First-principles data

| formula | case | theory | remark | log10 of the uptake rate on Mo(110) over that on methylated SiO2 (150 °C) | log10 of the uptake rate on Mo(110) over that on methylated SiO2 (250 °C) | log10 of the uptake rate on Mo(110) over that on methylated SiO2 (350 °C) |
|---|---|---|---|---|---|---|
| bare Mo(110) versus amorphous SiO2 with 4.1 Si-CH3 per nm² | initial uptake of Mo(CO)6 with no inhibitor, precursor partial pressure 10 Pa | transition-state theory on optB88-vdW//r2SCAN+rVV10 (no better than guessing on published processes) | r2SCAN+rVV10 missed its lab check on sticking probabilities; first steps on ideal surfaces, not a film's selectivity; one patch of a glass that a learned potential made; the slab may have a lower form; this approach missed its lab check on selectivity; uptake on Mo(110) may be too high | 11.2 | 9.6 | 8.6 |